| crystal | system | theory | remark | carbon-hydrogen bond length, charge state 0 [Å] | harmonic wavenumber of the C-H stretching vibration for charge state 0 [1/cm] | anharmonic carbon-hydrogen stretching wavenumber, charge 0 [1/cm] | harmonic C-D stretch wavenumber at charge state 0 [1/cm] | anharmonic ν(C-D), q = 0 [1/cm] |
|---|---|---|---|---|---|---|---|---|
| near-interface Si dangling bond (3 × O back bonds) with CH3 added, SiO2 on polar 4H-SiC faces | depth 4.6 Å in a-SiO2 from interface 1, on Si-face 4H-SiC (0001) | r2SCAN | one site in one model; this method missed its lab check | 1.085 | 3148 | 3035 | 2311 | 2250 |